[HSE06 hybrid DFT] BeAg₂SnTeS₃ (P1, triclinic): calculated band-gap energy = 1.78 eV
[rMS-RPBEl] Ca₂MgO₃ (Immm, orthorhombic), (001) face, film 19.5 angstroms in thickness: EA = 0.92 eV
[DFT-LDA] Sb2SSeTe, neutral Se-on-S antisite (site 2 of 2) in a sheet, 20-atom cell: ionization energy = 5.27 eV
[HSE06 hybrid DFT] BaCuAlSi2 (I-4m2), (100) surface, 4.3 Å film: calculated band-gap energy = 0.00 eV
[DFT (PBEsol)] K₅LiSbAs (R3m, rhombohedral): m_e* = 0.13 m0
[HSE06 hybrid DFT] Mo₂BC (molybdenum borocarbide) (Cmcm, orthorhombic): DOS near E_F (about ±0.2 eV) = 0.293 states/eV per atom
[PBEsol+D3] CsO₂Cl (Cmcm, orthorhombic), (100) face, film 16.2 angstroms in thickness: EA = 2.07 eV
[r²SCAN+D3(BJ)] TaMo2S3Se3 (Cm): a = 12.63 Å, unit cell dimension b = 3.300 Å, c = 9.797 Å
[r²SCAN+SOC] YbZnSn (P6₃mc, hexagonal), (101̄0) face, film 15.9 angstroms in thickness (remark: doubtful: it includes the strain energy of another functional's geometry): γ_surf = 1.23 J/m²
[r2SCAN meta-GGA] K₂CdSnS₄ (C2, monoclinic), neutral missing S atom (site 1 of 2), 32 atoms per supercell, pure elements as reference: formation energy E_f = 1.91 eV
[PBEsol+DMFT] Ni₆CuAl₅ (Immm, orthorhombic): maximum long-time d-shell magnetic moment in the paramagnetic phase = 0.065 μB, largest instantaneous d-shell magnetic moment = 0.939 μB
[TM] half-Heusler TmPtSb: DOS near E_F (about ±0.4 eV) = 1.735 states/eV per atom, near-E_F spin polarization = -80.61 %, maximum spin magnetic moment on a single atom = 1.617 μB